First-principles data

HoFeCo (space group Imma) by r2SCAN+DMFT at 600 K with a fixed double counting, paramagnetic, with an assumed rate for phonons => resistivity at 600 K by DMFT 126 μΩ cm
Mn8Si2B3 (space group Pmmn) by r2SCAN+DMFT at 600 K with a fixed double counting, paramagnetic, with an assumed rate for phonons => resistivity at 600 K by DMFT 146 μΩ cm, paramagnet's Seebeck coefficient at 600 K by DMFT -5 μV/K
perovskite calcium ruthenium trioxide by r2SCAN+DMFT at 600 K, paramagnetic, with an assumed rate for phonons => resistivity at 600 K by DMFT 264 μΩ cm
Mn5Ge3 (space group P63/mcm) by r2SCAN+DMFT at 600 K with a fixed double counting, paramagnetic, with an assumed rate for phonons => resistivity at 600 K by DMFT 199 μΩ cm, paramagnet's Seebeck coefficient at 600 K by DMFT -4 μV/K
Co8N (space group Fm-3m) by r2SCAN+DMFT at 600 K with a fixed double counting, paramagnetic, with an assumed rate for phonons => resistivity at 600 K by DMFT 48 μΩ cm
FeCo2B (space group Pnma) by r2SCAN+DMFT at 600 K with a fixed double counting, paramagnetic, with an assumed rate for phonons => resistivity at 600 K by DMFT 91 μΩ cm
MnNi5 (space group Cmmm) by r2SCAN+DMFT at 600 K with a fixed double counting, paramagnetic, with an assumed rate for phonons => resistivity at 600 K by DMFT 48 μΩ cm, Seebeck coefficient at 600 K by DMFT 3.5 μV/K
Mn3Co4Si (space group R-3m), double counting: fixed, bands: r2scan, kelvin: 600 by r2SCAN+DMFT at 600 K with a fixed double counting, paramagnetic, with an assumed rate for phonons => resistivity at 600 K by DMFT 183 μΩ cm, Seebeck coefficient at 600 K by DMFT 10.6 μV/K
Mn3Pt (space group P63/mmc) by r2SCAN+DMFT at 600 K with a fixed double counting, paramagnetic, with an assumed rate for phonons => resistivity at 600 K by DMFT 137 μΩ cm, Seebeck coefficient at 600 K by DMFT -3.6 μV/K
Fe7Ni5 (space group Cmmm) by r2SCAN+DMFT at 600 K with a fixed double counting, paramagnetic, with an assumed rate for phonons => resistivity at 600 K by DMFT 81 μΩ cm, paramagnet's Seebeck coefficient at 600 K by DMFT 3 μV/K
AgRuO4 (space group I41/a) by r2SCAN+DMFT at 600 K, paramagnetic, with an assumed rate for phonons (remark: with mostly assumed scattering) => resistivity at 600 K by DMFT 201 μΩ cm, Seebeck coefficient at 600 K by DMFT 6.1 μV/K
Mg3Ni2Zn (space group Fd-3m) by r2SCAN+DMFT at 600 K with a fixed double counting, paramagnetic, with an assumed rate for phonons (remark: with mostly assumed scattering) => resistivity at 600 K by DMFT 27 μΩ cm, Seebeck coefficient at 600 K by DMFT -14.7 μV/K
Heusler Co2NbAl (space group Fm-3m) by r2SCAN+DMFT at 600 K with a fixed double counting, paramagnetic, with an assumed rate for phonons => resistivity at 600 K by DMFT 126 μΩ cm
gupeiite (triiron silicide) by r2SCAN+DMFT at 600 K with a fixed double counting, paramagnetic, with an assumed rate for phonons => resistivity at 600 K by DMFT 168 μΩ cm, Seebeck coefficient at 600 K by DMFT -16.2 μV/K
ZrMn6Ga2Sn4 (space group P6/mmm) by r2SCAN+DMFT at 600 K with a fixed double counting, paramagnetic, with an assumed rate for phonons => resistivity at 600 K by DMFT 212 μΩ cm, paramagnet's Seebeck coefficient at 600 K by DMFT 0.0 μV/K
Fe15GaGe4 (space group P4/mmm) by r2SCAN+DMFT at 600 K with a fixed double counting, paramagnetic, with an assumed rate for phonons => resistivity at 600 K by DMFT 110 μΩ cm, paramagnet's Seebeck coefficient at 600 K by DMFT -5 μV/K
MnFeGa (space group P63/mmc), double counting: fixed, bands: r2scan, kelvin: 600 by r2SCAN+DMFT at 600 K with a fixed double counting, paramagnetic, with an assumed rate for phonons => resistivity at 600 K by DMFT 144 μΩ cm, Seebeck coefficient at 600 K by DMFT -7.4 μV/K
LaFe4Al8 (space group I4/mmm) by r2SCAN+DMFT at 600 K with a fixed double counting, paramagnetic, with an assumed rate for phonons => resistivity at 600 K by DMFT 123 μΩ cm
Fe3ZnC (space group R-3m) by r2SCAN+DMFT at 600 K with a fixed double counting, paramagnetic, with an assumed rate for phonons => resistivity at 600 K by DMFT 137 μΩ cm, Seebeck coefficient at 600 K by DMFT -0.6 μV/K
Mn2Ga3 (space group P-3m1), double counting: fixed, bands: r2scan, kelvin: 600 by r2SCAN+DMFT at 600 K with a fixed double counting, paramagnetic, with an assumed rate for phonons => resistivity at 600 K by DMFT 189 μΩ cm, Seebeck coefficient at 600 K by DMFT -1.3 μV/K
Ca4Ru6O19 (space group I23) by r2SCAN+DMFT at 600 K, paramagnetic, with an assumed rate for phonons => resistivity at 600 K by DMFT 241 μΩ cm
Heusler Co2MnSi (space group Fm-3m), double counting: fixed, bands: r2scan, kelvin: 600 by r2SCAN+DMFT at 600 K with a fixed double counting, paramagnetic, with an assumed rate for phonons => resistivity at 600 K by DMFT 170 μΩ cm, Seebeck coefficient at 600 K by DMFT -25.2 μV/K
V7Ir (space group Im-3m) by r2SCAN+DMFT at 600 K with a fixed double counting, paramagnetic, with an assumed rate for phonons (remark: with mostly assumed scattering) => resistivity at 600 K by DMFT 23 μΩ cm, Seebeck coefficient at 600 K by DMFT -11.1 μV/K
Fe8Co (space group I4/mmm) by r2SCAN+DMFT at 600 K with a fixed double counting, paramagnetic, with an assumed rate for phonons => resistivity at 600 K by DMFT 66 μΩ cm, Seebeck coefficient at 600 K by DMFT -1.1 μV/K